formula; symmetry; system; functional; remark; result
Ni3GeSe2; #194; -; rev-vdW-DF2; -; density of states within about 0.4 eV of the Fermi energy 0.724 states/eV per atom
ordered ZrSe1.6Te0.4; #156; -3% (0001) biaxial strain, out-of-plane dimension fixed; rev-vdW-DF2; -; "density of states within about 0.4 eV of the Fermi energy 0.261 states/eV per atom; total energy per atom referenced to zero strain 17.27 meV atom⁻¹; average in-plane stress (tensile positive) -3.885 GPa"
Pt2B; #123; -; r2SCAN meta-GGA; -; "density of states within about 0.4 eV of the Fermi energy 0.268 states/eV per atom; Hill-averaged shear modulus G_H 81.89 GPa; Hill Young's modulus E_H 223.3 GPa; Poisson's ratio ν_H in the Hill approximation 0.364"
Mn3Pt4Ni; #65; uniaxial strain ε = +1.2% along [100]; DFT (PBEsol); -; "density of states within about 0.4 eV of the Fermi energy 0.895 states/eV per atom; maximum atom-resolved spin moment 3.479 μB; total energy per atom referenced to zero strain 1.181 meV atom⁻¹; tension-positive uniaxial stress 2.397 GPa"
Ni3AgIn4; #229; -; AM05; doubtful; density of states within about 0.4 eV of the Fermi energy 0.453 states/eV per atom
TiNb3Co7Cu; #160; uniaxial strain ε = -3% along [11-20]; DFT (PBEsol); -; "density of states within about 0.4 eV of the Fermi energy 1.423 states/eV per atom; total energy per atom referenced to zero strain 12.64 meV atom⁻¹; tension-positive uniaxial stress -10.74 GPa"
NbVN2; #187; -; MS2; -; density of states within about 0.4 eV of the Fermi energy 0.184 states/eV per atom
CoPd3Au2Sn8; Pm; -; optB86b-vdW; -; density of states within about 0.4 eV of the Fermi energy 0.418 states/eV per atom
Sc8Mn3SnN2; Amm2; on the lattice of Sc8SnGe3N2; r2SCAN meta-GGA; -; "density of states within about 0.4 eV of the Fermi energy 0.811 states/eV per atom; spin polarization near E_F -14.31 %; maximum atom-resolved spin moment 4.065 μB"
La3YSc2O6; C2/m; -1% uniaxial strain along [001]; DFT (PBEsol); -; "density of states within about 0.4 eV of the Fermi energy 0.332 states/eV per atom; total energy per atom referenced to zero strain 0.859 meV atom⁻¹; tension-positive uniaxial stress -1.387 GPa"
La4Ni8AgPdSb6; #121; -; r2SCAN meta-GGA; -; density of states within about 0.4 eV of the Fermi energy 0.584 states/eV per atom
Nb3VPt8; #71; -; vdW-DF; -; density of states within about 0.4 eV of the Fermi energy 0.577 states/eV per atom
Nb2Re2Se5Te3; #156; fixed Pt2Re2Se5Te3 cell; HSE06 hybrid DFT; -; "density of states within about 0.4 eV of the Fermi energy 0.322 states/eV per atom; spin polarization near E_F 4.95 %"
NbWS3Se; #156; -; rVV10; -; "density of states within about 0.4 eV of the Fermi energy 0.403 states/eV per atom; Hill-averaged shear modulus G_H 27.48 GPa; Hill Young's modulus E_H 70.68 GPa; elastic constant C11 181.2 GPa; elastic constant C12 54.78 GPa; elastic constant C13 12.16 GPa"
Ba2Mg6SnSi2; Cm; -; v2-sregTM; -; density of states within about 0.4 eV of the Fermi energy 0.383 states/eV per atom
Ta3W6Mo2; #12; -; DFT (PBEsol); -; "density of states within about 0.4 eV of the Fermi energy 0.438 states/eV per atom; Hill-averaged shear modulus G_H 127.9 GPa; Hill Young's modulus E_H 333.7 GPa; Poisson's ratio ν_H in the Hill approximation 0.305; polycrystalline longitudinal sound velocity 5.133 km s⁻¹; polycrystalline shear wave velocity 2.720 km s⁻¹"